According to HSE06, NbO2F (space group Amm2) has a theoretical min. direct gap of 4.52 eV. In experiments on NbO2F (ReO3 type, Pm-3m), the optical gap is 3.1 eV (diffuse reflectance).
At the HSE06 level, AgCuI2 (space group I-42d) shows a theoretical min. direct gap of 2.43 eV.
According to HSE06+D3, SrPb2O2Cl2 (space group C2/m, monoclinic) has a theoretical min. direct gap of 3.45 eV, a D_calc of 6.18 g/cm³ and a ΔE vs. competing phases of 33 meV/atom.
According to HSE06, TlLaO2 (space group R-3m, rhombohedral) has a theoretical min. direct gap of 2.82 eV.